Calculations on a BaMgAl2Si(0 1 0) slab (Imm2, No. 44) (film 9.2 angstroms in thickness) with optB88-vdW (remark: doubtful: it includes the strain energy of another functional's geometry) yield a surface energy per unit area of 0.90 J/m^2. With GGA-PBEsol, we obtain for Bi substituting for Si in MgCu2SiSe4 (Pmn21) (1 in 4) (remark: doubtful) a M_tot per cell of 0.200 Bohr magnetons and a largest local spin magnetic moment μ_spin of 0.021 Bohr magnetons. Calculations on a neutral Hf vacancy (site 2 of 3) in Hf5In3 (Cmmm, No. 65) (In-rich limit, 32-atom supercell) with GGA-PBEsol yield a ΔEf of 1.66 eV. With r2SCAN+D3(BJ), we obtain for a two-dimensional (2D) nanosheet of NbMo2Se6 (Cm, No. 8) (2-layer) an electron work function of 5.62 eV.